Simulation summary

[ωB97M(2)//PBE0-D3(BJ)] gas-phase reaction TiI4 → TiI3 + I (remark: not checked against measurements): reaction enthalpy at 298 K = 263.1 kJ/mol